TiRuTe [No. 216]
functional: DFT (PBEsol)
minimum optical phonon frequency ω_min at the Γ point (imaginary modes negative): 208.6 cm⁻¹
one-third of the trace of the high-frequency dielectric tensor: 19.05
mean κ_lat (T = 300 K): 20.88 W/(m·K)
isotropic average of the lattice thermal conductivity tensor at room temperature in the absence of isotopic disorder: 22.26 W/(m·K)
direction-averaged n(0): 4.365
birefringence Δn (ne − no): 0.000

In2MnZnF6 [No. 225], +2% biaxial strain parallel to (110)
functional: r2SCAN meta-GGA
maximum site-projected spin moment: 4.436 μ_B
strain energy per atom: 3.439 meV per atom
direction-averaged in-plane stress σip (positive for tension): 1.891 GPa

MgBe3O4 [No. 186]
functional: mBEEF
electron band mass: 0.52 m_0

Nb3In [No. 65]
functional: rev-vdW-DF2
remark: doubtful: it includes the strain energy of another functional's geometry
ΔEf: 0.05 eV atom⁻¹

In4P3As [No. 38]
functional: DFT (PBEsol)
calculated VBM–CBM gap: 0.27 eV

Sr2AlO4 [No. 139]
functional: HSE06 hybrid DFT
remark: without LO-TO splitting
ω_max(Γ): 601 cm⁻¹

AlSbSiS [P3m1]
functional: RPA@r2SCAN
ΔEf: -0.49 eV atom⁻¹

Rb3KPo2 [P-4m2]
functional: PET-MAD-S 1.6 (machine-learned potential)
bulk modulus B: 12 GPa